DFT results

| compound | symmetry | method | result |
|---|---|---|---|
| LiPuNS | R-3m | r2SCAN | occupation n_6d per Pu atom 1.7; occupied Pu 6d band centre relative to the VBM -3.19 eV; occupation n_5f per Pu atom 4.9; occupied Pu 5f band centre relative to the VBM -1.35 eV; occupation n_2p per N atom 3.7; occupied N 2p band centre relative to the VBM -2.72 eV |
| CoIr5Ga4 | P4/mmm | r2SCAN | occupation n_3d per Co atom 7.6; occupied Co 3d band center relative to the Fermi level -2.53 eV; occupation n_5d per Ir atom 8.1; occupied Ir 5d band center relative to the Fermi level -3.47 eV; occupation n_4s per Ga atom 1.0; occupied Ga 4s band center relative to the Fermi level -8.62 eV |
| Na3In3USe8 | R-3m | r2SCAN+rVV10 | occupation n_5s per In atom 1.0; occupied In 5s band centre relative to the VBM -6.36 eV; occupation n_5p per In atom 1.6; occupation n_6d per U atom 2.3; occupation n_5f per U atom 2.9; occupied U 5f band centre relative to the VBM -0.56 eV |
| Ca5Si2Sb | I4/mcm | r2SCAN | occupation n_3p per Si atom 4.1; occupied Si 3p band centre relative to the VBM -1.92 eV; occupation n_5s per Sb atom 1.8; occupied Sb 5s band centre relative to the VBM -9.46 eV; occupation n_5p per Sb atom 4.9; occupied Sb 5p band centre relative to the VBM -2.61 eV |
| K4Cu3PdF12 | P4_2/mmc | r2SCAN+U | occupation n_3p per K atom 6.0; occupied K 3p band centre relative to the VBM -12.24 eV; occupation n_3d per Cu atom 9.1; occupied Cu 3d band centre relative to the VBM -4.01 eV; occupation n_4d per Pd atom 8.3; occupied Pd 4d band centre relative to the VBM -2.51 eV |
| NiSnOS | P-1 | r2SCAN | occupation n_2p per O atom 5.0; occupied O 2p band centre relative to the VBM -3.93 eV; occupation n_3p per S atom 4.8; occupied S 3p band centre relative to the VBM -3.52 eV |
| Ba5NbN4F2 | Amm2 | r2SCAN | occupation n_2p per F atom 5.7; occupied F 2p band centre relative to the VBM -7.14 eV |
| Ba5TaN4F2 | Amm2 | r2SCAN | occupation n_2p per F atom 5.7; occupied F 2p band centre relative to the VBM -7.13 eV |
| NaSr2AmTi4O12 | P-42m | r2SCAN | occupation n_6d per Am atom 1.1; occupied Am 6d band centre relative to the VBM -4.19 eV; occupation n_5f per Am atom 6.2; occupied Am 5f band centre relative to the VBM -0.77 eV; occupation n_3d per Ti atom 2.0; occupied Ti 3d band centre relative to the VBM -4.45 eV |
| LaY2Sb2 | P4/mbm | r2SCAN+rVV10 | occupation n_5s per Sb atom 1.5; occupied Sb 5s band center relative to the Fermi level -9.65 eV; occupation n_5p per Sb atom 3.7; occupied Sb 5p band center relative to the Fermi level -2.90 eV |
| ordered Na0.5Li1.5US3 | C2/m | r2SCAN | occupation n_6d per U atom 2.4; occupation n_5f per U atom 2.9; occupied U 5f band centre relative to the VBM -1.14 eV; occupation n_3p per S atom 4.7; occupied S 3p band centre relative to the VBM -3.04 eV |
| Na3Ce3SnS8 | R-3m | r2SCAN+rVV10 | occupation n_4f per Ce atom 1.2; occupied Ce 4f band center relative to the Fermi level -0.44 eV |
| CeHBrCl | P6_3mc | r2SCAN+rVV10 | occupation n_5d per Ce atom 1.7; occupation n_4f per Ce atom 1.2; occupied Ce 4f band centre relative to the VBM -0.35 eV; occupation n_1s per H atom 1.1; occupied H 1s band centre relative to the VBM -3.39 eV; occupation n_4p per Br atom 5.3 |
| KPbFeOF6 | P2_1/m | r2SCAN+U | occupation n_3p per K atom 6.0; occupied K 3p band centre relative to the VBM -10.54 eV; occupation n_6s per Pb atom 1.9; occupied Pb 6s band centre relative to the VBM -4.35 eV; occupation n_6p per Pb atom 0.6; occupied Pb 6p band centre relative to the VBM -3.48 eV |
| Ba3Np2O4N3 | P-1 | r2SCAN | occupation n_5p per Ba atom 5.9; occupied Ba 5p band centre relative to the VBM -12.79 eV; occupation n_6d per Np atom 1.8; occupied Np 6d band centre relative to the VBM -3.89 eV; occupation n_5f per Np atom 3.8; occupied Np 5f band centre relative to the VBM -1.66 eV |
| CrH2Br6 | C2/c | r2SCAN+U+rVV10 | occupation n_3d per Cr atom 4.6; occupied Cr 3d band centre relative to the VBM -2.11 eV; occupation n_1s per H atom 0.5; occupied H 1s band centre relative to the VBM -4.80 eV; occupation n_4p per Br atom 5.2; occupied Br 4p band centre relative to the VBM -1.75 eV |
| Sr5BiAs2 | I4/mcm | r2SCAN+rVV10 | occupation n_4p per As atom 5.0; occupied As 4p band centre relative to the VBM -1.88 eV |
| PuHIBr | R3m | r2SCAN+rVV10 | occupation n_6d per Pu atom 2.1; occupation n_5f per Pu atom 5.3; occupied Pu 5f band centre relative to the VBM -0.84 eV; occupation n_1s per H atom 1.1; occupied H 1s band centre relative to the VBM -3.41 eV; occupation n_5p per I atom 5.1 |
| Sr3Cr2O7 | Cmce | r2SCAN+U | occupation n_3d per Cr atom 4.0; occupied Cr 3d band centre relative to the VBM -3.39 eV; occupation n_2p per O atom 5.1; occupied O 2p band centre relative to the VBM -2.79 eV |
| Tl3Ce3InS8 | R-3m | r2SCAN+rVV10 | occupation n_4f per Ce atom 1.1; occupied Ce 4f band center relative to the Fermi level -0.62 eV |
| La3Ni2O6 | I4/mmm | r2SCAN+U | occupation n_5d per La atom 1.2; occupied La 5d band centre relative to the VBM -2.92 eV; occupation n_4f per La atom 0.2; occupied La 4f band centre relative to the VBM -1.90 eV; occupation n_3d per Ni atom 8.4; occupied Ni 3d band centre relative to the VBM -2.66 eV |
| UCu2Si2 | I4/mmm | r2SCAN | occupation n_6d per U atom 2.9; occupied U 6d band center relative to the Fermi level -3.43 eV; occupation n_5f per U atom 3.0; occupied U 5f band center relative to the Fermi level -0.59 eV; occupation n_3d per Cu atom 9.7; occupied Cu 3d band center relative to the Fermi level -3.93 eV |
| Mo2SbO8 | C2/m | r2SCAN+U+rVV10 | occupation n_2p per O atom 4.8; occupied O 2p band centre relative to the VBM -4.78 eV |
| NaTl3Pu2Se6 | C2/m | r2SCAN+rVV10 | occupation n_6s per Tl atom 1.9; occupied Tl 6s band centre relative to the VBM -4.17 eV; occupation n_6p per Tl atom 0.9; occupation n_6d per Pu atom 2.4; occupation n_5f per Pu atom 5.1; occupied Pu 5f band centre relative to the VBM -1.37 eV |
| CrMnFeGe | I-4m2 | r2SCAN | occupation n_3d per Cr atom 5.0; occupied Cr 3d band center relative to the Fermi level -2.46 eV; occupation n_3d per Mn atom 5.7; occupied Mn 3d band center relative to the Fermi level -2.92 eV; occupation n_3d per Fe atom 6.7; occupied Fe 3d band center relative to the Fermi level -2.93 eV |
| MgCoMn3O8 | Cm | r2SCAN+U | occupation n_3d per Co atom 7.2; occupied Co 3d band centre relative to the VBM -2.71 eV; occupation n_3d per Mn atom 4.8; occupied Mn 3d band centre relative to the VBM -4.90 eV; occupation n_2p per O atom 5.0; occupied O 2p band centre relative to the VBM -3.95 eV |
| K2CeScS4 | P2/m | r2SCAN+rVV10 | occupation n_3p per S atom 4.9; occupied S 3p band centre relative to the VBM -3.43 eV |
| URuSi | Pnma | r2SCAN | occupation n_6d per U atom 2.9; occupied U 6d band center relative to the Fermi level -2.87 eV; occupation n_5f per U atom 2.9; occupied U 5f band center relative to the Fermi level -0.80 eV; occupation n_4d per Ru atom 7.3; occupied Ru 4d band center relative to the Fermi level -2.80 eV |
| NiPd3Ga | C2/m | r2SCAN | occupation n_4p per Ga atom 2.1; occupied Ga 4p band center relative to the Fermi level -4.19 eV |
| YbAl3CmO7 | Cmm2 | r2SCAN | occupation n_4f per Yb atom 13.8 |
| CePu2H8 | Immm | r2SCAN | occupation n_5d per Ce atom 1.8; occupied Ce 5d band center relative to the Fermi level -4.57 eV; occupation n_4f per Ce atom 1.2; occupied Ce 4f band center relative to the Fermi level -0.65 eV; occupation n_6d per Pu atom 2.0; occupied Pu 6d band center relative to the Fermi level -4.74 eV |
| Sr6GeN2 | C2/m | r2SCAN+rVV10 | occupation n_4s per Ge atom 1.7; occupied Ge 4s band centre relative to the VBM -7.44 eV; occupation n_4p per Ge atom 4.3; occupied Ge 4p band centre relative to the VBM -1.08 eV; occupation n_2p per N atom 4.9; occupied N 2p band centre relative to the VBM -1.73 eV |